First-principles data

According to rev-vdW-DF2, SiCl4 adsorbed on C-precovered (8.9 nm⁻²) Si-terminated Mo3Si(110) (periodic surface cell of 1.35 square nanometres) (remark: the surface itself rearranges; may include a further rebuilding of the surface) has a q_ads (Bader) of -0.03 e, a change in surface work function after adsorption of -0.10 eV and a highest harmonic vibrational frequency of the adsorbate of 592 cm-1.

According to ωB97X-D3(BJ), the reactant complex of the gas-phase abstraction Rh(EtCp)(CO)2 + NH2 → Rh(cyclo[C(CHCH3)CHCHCHCH])(CO)2 + NH3 (doublet) has a S_rel (298 K, 1 bar, separated reactants as zero) of -127.4 J/(mol K), a bond length d_Rh–N of the additional bond between the two reacting species of 2.97 angstrom, a Rh–N Mayer BO (additional inter-reactant bond) of 0.13, a sum of Hirshfeld atomic charges Σq over the fragment from reactant 1 of 0.07 e and a net spin population on the first reactant fragment of 0.14.

At the r2SCAN level, an interfacial As-vacancy–2F complex at the Al2O3/GaAs(001) interface with Ga termination (1.7 Å into the GaAs from interface 1, its upper cation-terminated (001) face against Al2O3) (remark: one site in one model; the defect moves or rebonds away from this site; includes a wider rearrangement of the stack; not checked against measurements) shows an Eb relative to 2 free F atoms (positive if bound), at fixed charge q = 0 of 10.05 eV.

According to r2SCAN on r2SCAN+rVV10 geometries, a C atom (in C8H26HfN4; bonded to 3 H and N; C-N 1.45 Å; one of 7 alike) of reacted Hf(NMe2)4 (turned into C8H26HfN4 (with H2 from the slab, on O)) on amorphous Ta2O5 bearing 4.7 OH groups per square nanometer (surface coverage 0.79 nm⁻²) (remark: one small patch, and a learned potential made the glass; the surface is metastable, as it has a lower form; other products may be lower) has a net Bader charge of the carbon atom in the ground state of 0.47 e, an atoms-in-molecules (AIM) charge on C with the core vacancy present and its charge counted of -0.76 e, a change in adsorbate Bader electron population from the ground state to the core-hole state (overestimates electron transfer) of 0.11 and a highest minus lowest initial-state C 1s core-level shift (CLS) among like atoms of 0.51 eV.

At the RPBE on rescaled r2SCAN geometries level, a freestanding 1.05-nm-thick (100)-oriented thin film of AlOs in Pm-3m (7 atomic layers, Al-terminated on both sides, T = 300 K, transport along [010]) (remark: not checked against measurements) shows a Sharvin conductance per unit width with EF shifted by -0.2 eV of 13.3 G₀/nm, a Sharvin conductance per unit width with EF shifted by -0.1 eV of 13.3 G₀/nm, a Sharvin conductance per unit width with EF shifted by +0.1 eV of 10.2 G₀/nm and a Sharvin conductance per unit width with EF shifted by +0.2 eV of 7.84 G₀/nm.

At the r2SCAN+rVV10 level, two GaSe-type InTe layers stacked antiparallel in the AbbA CbbC sequence (stacking listed bottom to top, anions in uppercase) (remark: not checked against measurements) shows a VBM energy at 0.12 of the way from Γ to K, with the vacuum level above the slab set to zero of -5.294 eV, a VBM weight on layer 1 from the bottom of 50 %, a VBM weight on layer 2 from the bottom of 50 %, a CBM energy at the M point referenced to the top-surface vacuum level of -3.892 eV, a layer-projected weight of the conduction band minimum (CBM) on layer 1 from the bottom of 50 % and a layer-projected weight of the conduction band minimum (CBM) on layer 2 from the bottom of 50 %.

At the HSE06 level, Ga on Al's site next to a vacancy of Al in α-Al2O3 in R-3c (charge -1, spin 1, about C1 symmetry) shows a spin population summed over all Al atoms of -0.04 electrons, a spin population summed over all Ga atoms of 0.00 electrons and a spin population summed over all O atoms of 2.04 electrons.

At the PW6B95-D3(BJ)//ωB97X-D3(BJ) level, the gas-phase ligand exchange RuOF4 + TiCl4 → RuOClF3 + TiCl3F (remark: not checked against measurements) shows a ΔH_rxn at 298 K of -64.0 kJ mol⁻¹.

At the r2SCAN + transition-state theory with a kT/h prefactor level, a regular Si-O bond near the interface of SiO2 on Si0.5Ge0.5(001) strained to Si (0.6 Å into the Si0.5Ge0.5 from interface 1, total charge 0, reaction: Si-O + H2O → Si-OH + H-O) (remark: one path at one site in one model; not checked against measurements) shows a base-10 logarithm of the zero-point-corrected forward rate in s⁻¹ at 125 °C of -5.8, a base-10 logarithm of the zero-point-corrected forward rate in s⁻¹ at 400 °C of 2.1, a zero-point-corrected log10 of the reverse reaction rate in s⁻¹ at 125 °C of 7.6 and a zero-point-corrected log10 of the reverse reaction rate in s⁻¹ at 400 °C of 10.0.

At the HSE06 level, an interstitial gold atom in 3C-carborundum (remark: a lower state may be missing; the guest may have taken a host atom's site; this method missed its lab check) shows a max. stable charge state q of 2 e.

At the LDA on r2SCAN+rVV10 geometries level, a freestanding ZrO2 membrane with (010) faces and 6 cation layers, derived from the polar oIII polymorph (Pca2_1) (polar axis ∥ c, 2 O_ads (peroxide)/27 Å² on each face) (remark: not checked against measurements; the bare film is only metastable) shows an adsorption energy per O atom as peroxide, relative to the bare film and O2 (negative if favorable) of -0.237 eV.

At the r2SCAN ΔSCF level, an O atom (neighbours Zn at 1.86 Å (which has 3 O), Zn at 1.99 Å (4 O), Zn at 2.05 Å (4 O), Zn at 2.08 Å (5 O); 4.0 Å from the defect) at interstitial H (charge -1; as H on metal; nearest metals Zn at 1.6 Å, Zn at 1.7 Å, Zn at 3.1 Å, Zn at 3.5 Å and Ga at 3.5 Å) in amorphous gallium zinc oxide with an atomic Ga:Zn ratio of 1:5 (remark: not checked against measurements; a learned potential made the glass; usually not the lowest form at this charge; includes a lasting rearrangement of the glass; without the cell's charged background, about 0.2 eV higher per unit of positive charge) shows an O 1s chemical shift in binding energy, referenced to the average of all O sites in the defect-free film of 0.03 eV.